r2SCAN gives an O atom (bonded to 1 In and 2 Ga; 3.52 Å from the defect) at an O vacancy holding one H (charge -1; as H on metal; the missing O was bonded to 2 In and 1 Ga; nearest metals Zn at 1.5 Å, In at 1.9 Å, Zn at 2.1 Å, Zn at 2.6 Å and Ga at 3.0 Å) in a-InGaZnO4 (cooling rate 270 K/ps) (remark: not checked against measurements; a learned potential made the glass; metals trap two of the electrons, and in HSE06 such forms are almost never as stable as charge +1; includes a lasting rearrangement of the glass; without the cell's charged background, about 0.2 eV higher per unit of positive charge; with the core hole its sign may differ) a ΔE_B(O 1s, initial state) with respect to the pristine-film O average of -0.49 eV and an initial-state oxygen 1s core-electron binding energy minus that of the same atom without the defect of -0.11 eV.